A (11-20)-oriented surface of NbAlMo (P3m1, #156) (6.8 Å thick film) was studied in r²SCAN+SOC (remark: doubtful: it includes the strain energy of another functional's geometry), where its E<sub>surf</sub> equals 2.31 J/m².

Within PET-OMat-S (machine-learned potential), a (001)-oriented surface of cubic CuSe<sub>2</sub> (9.0 Å thick film) is found to have an E<sub>surf</sub> of 0.14 J/m².

A (10-10)-oriented surface of MgSiN<sub>2</sub> (R-3m, #166) (4.9 Å thick film) was studied in PBEsol, where its E<sub>surf</sub> equals 2.41 J/m².

Within WC, a (0001)-oriented surface of hcp Cu (10.3 Å thick film) (remark: doubtful: it includes the strain energy of another functional's geometry) is found to have an E<sub>surf</sub> of 1.60 J/m². In experiments on Cu (Fm-3m), the mean surface energy is 1.72 J/m² (polycrystal).

Within PBEsol, a (110)-oriented surface of CaC2-type BaO<sub>2</sub> (8.0 Å thick film) is found to have an E<sub>surf</sub> of 0.44 J/m².

The (110) surface of rock-salt PbTe (Fm-3m) (18.6 Å film) was studied in PW91 (remark: doubtful: it includes the strain energy of another functional's geometry), where its E<sub>surf</sub> equals 0.26 J/m².

A (10-10)-oriented surface of CoPd (R-3m, #166) (3.8 Å thick film) was studied in PBE (remark: doubtful: it includes the strain energy of another functional's geometry), where its E<sub>surf</sub> equals 1.93 J/m².

Within PET-OMat-S (machine-learned potential), the (001) surface of PdNiSi2 (P21) (4.6 Å film) is found to have an E<sub>surf</sub> of 0.64 J/m².